Computed values

## Si(111) slab with every first-layer Si terminated by a single CH3, surface Si atom (bonded to C and 3 Si; 1.9 Å below the surface's top heavy atom; one of 9 alike)
r2SCAN ΔSCF on r2SCAN+rVV10 geometries results
Si 2p3/2 binding energy (referenced to the vacuum level, calibrated to one measured line): 103.33 eV
Si 2p3/2 CLS relative to the substrate component: 0.28 eV
Si 2p3/2 initial-state shift vs. the substrate line: 0.05 eV
final-state contribution to the Si 2p3/2 core-level shift relative to the substrate peak: 0.23 eV

## CoSi2(111) without adsorbates, its outer trilayer consisting of one Co plane between two Si planes, surface Si atom (bonded to 3 Co and 3 Si, and to C of the adsorbate; level with the adsorbate-free surface's top heavy atom) beside reacted CF3 (split into CF2 (on Co and Si) and F (on Si)), 0.91 nm⁻² coverage
r2SCAN ΔSCF on r2SCAN+rVV10 geometries results
remark: its lab check passed, but had no case like this; other products may be lower
BE(Si 2p3/2) relative to the Fermi edge with single-line experimental calibration: 98.94 eV
Si 2p3/2 CLS relative to the substrate component: -0.45 eV
Si 2p3/2 initial-state shift vs. the substrate line: -0.43 eV
final-state contribution to the Si 2p3/2 core-level shift relative to the substrate peak: -0.02 eV

## β-Si3N4(0001) surface with 6.0 NH2 and 6.0 NH groups per nm², surface Si atom (bonded to 3 N, and to O of the adsorbate; 1.4 Å below the adsorbate-free surface's top heavy atom) beside reacted butanal (turned into C4H10NO (with NH2 from the slab, on Si)), 0.67 nm⁻² coverage
PBEsol ΔSCF on r2SCAN+rVV10 geometries results
remark: its lab check passed, but had no case like this; other products may be lower
Si 2p3/2 core-level binding energy (CLBE, from the surface's pre-adsorption vacuum level, aligned to one measured peak): 104.94 eV
Si 2p3/2 CLS relative to the substrate component: 0.39 eV

## pristine TiN(100), Si atom (bonded to O and 3 C) of intact adsorbed SiMe3(OEt), 0.86 nm⁻² coverage
RPBE ΔSCF on r2SCAN+rVV10 geometries results
remark: its lab check passed, but had no case like this; the hole is probably overscreened in this small cell
BE(Si 2p3/2) relative to the Fermi edge with single-line experimental calibration: 102.72 eV

## Si0.5Ge0.5(100)-(2×1):H with one H per dimer atom, surface Si atom (bonded to H, Si and Ge, and to Br of the adsorbate; level with the adsorbate-free surface's top heavy atom) beside reacted Br2 (split into Br (on Ge) and Br (on Si)), 0.82 nm⁻² coverage
PBEsol ΔSCF on r2SCAN+rVV10 geometries results
remark: its lab check passed, but had no case like this; one random arrangement of the alloy; other products may be lower
Si 2p3/2 core-level binding energy (CLBE, from the surface's pre-adsorption vacuum level, aligned to one measured peak): 104.90 eV
Si 2p3/2 CLS relative to the substrate component: 0.82 eV

## pristine W(110), Si atom (bonded to H and 3 Cl) of intact adsorbed SiHCl3, 0.88 nm⁻² coverage
RPBE ΔSCF on r2SCAN+rVV10 geometries results
remark: its lab check passed, but had no case like this; at best metastable, as a reacted form is lower
BE(Si 2p3/2) relative to the Fermi edge with single-line experimental calibration: 102.79 eV

## gaseous bis(dimethylamino)silane (SiH2(NMe2)2), Si atom (bonded to 2 H and 2 N), single molecule in vacuum
RPBE ΔSCF on r2SCAN+rVV10 geometries results
Si 2p3/2 binding energy (referenced to the vacuum level, calibrated to one measured line): 106.26 eV
Si 2p3/2 BE shift from Si with 4 bonded H neighbors in SiH4 vapor: -0.84 eV

## bare monoclinic HfO2(-111), Si atom (in Cl3Si; bonded to 3 Cl, and to O of the surface) of reacted SiCl4 (split into Cl3Si (on Hf and O) and Cl (on Hf)), coverage 0.76 per nm²
HSE06 ΔSCF on r2SCAN+rVV10 geometries results
remark: its lab check passed, but had no case like this; other products may be lower
Si 2p3/2 core-level binding energy (CLBE, from the surface's pre-adsorption vacuum level, aligned to one measured peak): 109.13 eV

## OH-terminated α-cristobalite SiO2(101) bearing 4.9 single Si–OH groups per square nanometer, Si atom (in Cl2Si; bonded to 2 Cl, and to O and Si of the surface) of reacted SiCl2 (turned into Cl2HOSi (with OH from the slab, on Si)), 0.61 nm⁻² coverage
r2SCAN ΔSCF on r2SCAN+rVV10 geometries results
remark: its lab check passed, but had no case like this; other products may be lower
Si 2p3/2 core-level binding energy (CLBE, from the surface's pre-adsorption vacuum level, aligned to one measured peak): 108.13 eV
Si 2p3/2 CLS relative to the substrate component: -0.51 eV
Si 2p3/2 initial-state shift vs. the substrate line: 0.06 eV
final-state contribution to the Si 2p3/2 core-level shift relative to the substrate peak: -0.57 eV

## bare NiAl(110), Si atom (in SiH3; bonded to 3 H, and to 2 Ni of the surface) of reacted SiH3Cl (split into SiH3 (on Ni) and Cl (on Al and Ni)), coverage 1.08 per nm²
r2SCAN ΔSCF on r2SCAN+rVV10 geometries results
remark: its lab check passed, but had no case like this; other products may be lower
BE(Si 2p3/2) relative to the Fermi edge with single-line experimental calibration: 99.67 eV

## pristine Rh(111), Si atom (bonded to 4 C) of intact adsorbed SiMe4, 1.01 nm⁻² coverage
PBEsol ΔSCF on r2SCAN+rVV10 geometries results
remark: its lab check passed, but had no case like this; the hole is probably overscreened in this small cell
BE(Si 2p3/2) relative to the Fermi edge with single-line experimental calibration: 99.78 eV

## Ru(0001)-(2×2) with 0.25 ML of O in hcp sites, Si atom (in Cl4Si2; bonded to 2 Cl and Si, and to O of the surface) of reacted Si2Cl6 (split into Cl4Si2 (on O and Ru) and 2 × Cl (on Ru)), 0.99 nm⁻² coverage
PBEsol ΔSCF on r2SCAN+rVV10 geometries results
remark: its lab check passed, but had no case like this; other products may be lower
BE(Si 2p3/2) relative to the Fermi edge with single-line experimental calibration: 101.33 eV

## gaseous (hexafluoroacetylacetonato)(vinyltrimethylsilane)copper (Cu(hfac)(vtms)), Si atom (bonded to 4 C), single molecule in vacuum
r2SCAN ΔSCF on r2SCAN+rVV10 geometries results
remark: its lab check passed, but lacked some of these elements
Si 2p3/2 binding energy (referenced to the vacuum level, calibrated to one measured line): 105.97 eV
Si 2p3/2 BE shift from Si with 4 bonded H neighbors in SiH4 vapor: -1.13 eV
Si 2p3/2 BE shift, initial-state part (reference: Si bonded to 4 H in gas-phase SiH4): -0.29 eV
core-hole screening part of the Si 2p3/2 CLS relative to Si coordinated to 4 H in an isolated SiH4 molecule: -0.84 eV

## amorphous Al2O3 with a surface OH density of 7.2 nm⁻², Si atom (bonded to 2 H and 2 N) of intact adsorbed SiH2(NMe2)2, 0.90 nm⁻² coverage
PBEsol ΔSCF on r2SCAN+rVV10 geometries results
remark: its lab check passed, but had no case like this; one small patch, and a learned potential made the glass; the surface is metastable, as it has a lower form
Si 2p3/2 core-level binding energy (CLBE, from the surface's pre-adsorption vacuum level, aligned to one measured peak): 106.63 eV

## clean C54-TiSi2(001), Si atom (bonded to 2 H and 2 Cl, and to Ti and 2 Si of the surface) of intact adsorbed SiH2Cl2, 0.64 nm⁻² coverage
RPBE ΔSCF on r2SCAN+rVV10 geometries results
remark: its lab check passed, but had no case like this; the thin slab distorts; the surface is metastable, as it has a lower form; at best metastable, as a reacted form is lower
BE(Si 2p3/2) relative to the Fermi edge with single-line experimental calibration: 100.98 eV
Si 2p3/2 CLS relative to the substrate component: 1.90 eV

## gaseous bis(bis(trimethylsilyl)amido)tin (Sn(hmds)2), Si atom (bonded to N and 3 C; one of 4 alike), isolated molecule
r2SCAN ΔSCF on r2SCAN+rVV10 geometries results
Si 2p3/2 binding energy (referenced to the vacuum level, calibrated to one measured line): 105.59 eV
Si 2p3/2 BE shift from Si with 4 bonded H neighbors in SiH4 vapor: -1.51 eV
Si 2p3/2 BE shift, initial-state part (reference: Si bonded to 4 H in gas-phase SiH4): -0.52 eV
core-hole screening part of the Si 2p3/2 CLS relative to Si coordinated to 4 H in an isolated SiH4 molecule: -0.99 eV

## amorphous InGaZnO4 with a surface OH density of 6.9 nm⁻², Si atom (in Cl4HOSi2; bonded to 3 Cl and Si) of the adsorbed product of the step O-Si(SiCl3)Cl2* + H2O → O-Si(SiCl3)Cl(OH)* + HCl (earlier: Si2Cl6 binds at O-H and loses Cl as HCl; SiCl3 = trichlorosilyl), 0.86 nm⁻² coverage
HSE06 ΔSCF on r2SCAN+rVV10 geometries results
remark: its lab check passed, but had no case like this; one small patch, and a learned potential made the glass; the surface is metastable, as it has a lower form; the product may have lower forms
Si 2p3/2 core-level binding energy (CLBE, from the surface's pre-adsorption vacuum level, aligned to one measured peak): 107.94 eV

## hydroxylated anatase TiO2(001), with 4.7 terminal OH per nm², Si atom (in C3H9Si; bonded to 3 C, and to O of the surface) of the adsorbed product of the step O-H* + SiMe3(NMe2) → O-SiMe3* + HNMe2, coverage 0.78 per nm²
HSE06 ΔSCF on r2SCAN+rVV10 geometries results
remark: its lab check passed, but had no case like this; the real surface's full reconstruction is left out; the product may have lower forms
Si 2p3/2 core-level binding energy (CLBE, from the surface's pre-adsorption vacuum level, aligned to one measured peak): 106.00 eV

## bare (010) surface of NiSi (space group Pnma, b < a and b < c), surface Si atom (bonded to 4 Ni and Si, and to O of the adsorbate; 0.1 Å above the adsorbate-free surface's top heavy atom) beside intact adsorbed COS, 0.89 nm⁻² coverage
RPBE ΔSCF on r2SCAN+rVV10 geometries results
remark: its lab check passed, but had no case like this; the thin slab distorts; the surface is metastable, as it has a lower form
BE(Si 2p3/2) relative to the Fermi edge with single-line experimental calibration: 99.99 eV
Si 2p3/2 CLS relative to the substrate component: 0.32 eV

## gaseous bis(bis(trimethylsilyl)amido)germanium (Ge(hmds)2), Si atom (bonded to N and 3 C; one of 4 alike), single molecule in vacuum
RPBE ΔSCF on r2SCAN+rVV10 geometries results
Si 2p3/2 binding energy (referenced to the vacuum level, calibrated to one measured line): 105.61 eV
Si 2p3/2 BE shift from Si with 4 bonded H neighbors in SiH4 vapor: -1.49 eV

## hydroxylated (111) surface of bixbyite-type Y2O3 with a bridging OH coverage of 3.1 nm⁻², Si atom (in C3H9Si; bonded to 3 C, and to O of the surface) of the adsorbed product of the step O-H* + SiMe3(NMe2) → O-SiMe3* + HNMe2, 0.52 nm⁻² coverage
r2SCAN ΔSCF on r2SCAN+rVV10 geometries results
remark: its lab check passed, but had no case like this; the product may have lower forms
Si 2p3/2 core-level binding energy (CLBE, from the surface's pre-adsorption vacuum level, aligned to one measured peak): 104.91 eV